Computed values

cubic TiFe (110) surface (Pm-3m, cubic), slab thickness = 4.1 Å by GGA-PBEsol => surface energy 2.7 J/m2
rhombohedral ordered MgS0.5Se0.5 (11-20) surface (R3m, rhombohedral), slab thickness = 4.1 Å by GGA-PBE => surface energy 0.4 J/m2
Nb2As3P (Cm), (010) surface, 10.0 Å film by PET-OMAD-S (machine-learned potential) => surface energy 1.7 J/m2
tetragonal Cu2GeSe4 (101) surface (I-42m, tetragonal), slab thickness = 14.3 Å by PET-OMat-S (machine-learned potential) => surface energy 0.3 J/m2
PbTe (P63/mmc), (010) surface, 3.9 Å film by PET-OMAD-S (machine-learned potential) => surface energy 0.4 J/m2
rhombohedral Ti2Pt2GeSi (11-20) surface (R3m, rhombohedral), slab thickness = 10.4 Å by AM05 (remark: doubtful: it includes the strain energy of another functional's geometry) => surface energy 2.3 J/m2
cubic K2PtBr6 (111) surface, slab thickness = 12.2 Å by SevenNet-0+D3(BJ) (machine-learned potential) => surface energy 0.2 J/m2
WC-type CrC (11-20) surface, slab thickness = 5.3 Å by PW91 (remark: doubtful: it includes the strain energy of another functional's geometry) => surface energy 3.5 J/m2
ilmenite-type CdTiO3 (10-11) surface, slab thickness = 13.0 Å by GGA-PBEsol => surface energy 1.1 J/m2
Pt2SeTe3 (Cm), (010) surface, 6.0 Å film by MACE-MPA-0 (machine-learned potential) => surface energy 0.6 J/m2
rhombohedral ZrSiC2 (11-20) surface (R3m, rhombohedral), slab thickness = 8.2 Å by DFT-LDA (remark: doubtful: it includes the strain energy of another functional's geometry) => surface energy 1.6 J/m2
zinc-blende CdS (110) surface (F-43m, cubic), slab thickness = 12.6 Å by PW91 (remark: doubtful: it includes the strain energy of another functional's geometry) => surface energy 0.4 J/m2
PbSnSeTe (R3m), (11-20) surface, 8.7 Å film by revPBE (remark: doubtful: it includes the strain energy of another functional's geometry) => surface energy 0.1 J/m2
rhombohedral Mn4Cu (10-11) surface (R-3m, rhombohedral), slab thickness = 8.5 Å by GGA-PBE (remark: doubtful: it includes the strain energy of another functional's geometry) => surface energy 3.2 J/m2
trigonal InBPSb (11-20) surface (P3m1, trigonal), slab thickness = 7.8 Å by WC (remark: doubtful: it includes the strain energy of another functional's geometry) => surface energy 0.5 J/m2
orthorhombic Ni2GaBi (100) surface (Pmn2_1, orthorhombic), slab thickness = 8.1 Å by SevenNet-0 (machine-learned potential) => surface energy 0.9 J/m2